Simulation summary

When interstitial Ti in diamond-cubic Ge [Fd-3m] (at the measured lattice, charge +1, spin 3/2, about Td symmetry, nucleus: Ge with 4 Ge at 2.45 Å, 8.49 Å from the atom with the most spin, mean of 12 alike) is calculated with PBEsol on HSE06 geometries (remark: the isotropic part lacks core polarization), the ⁷³Ge Fermi contact hyperfine interaction is -0.58 MHz and the uniaxial part (A∥ − A_iso)/2 of the Ge-73 hyperfine tensor is 0.00 MHz.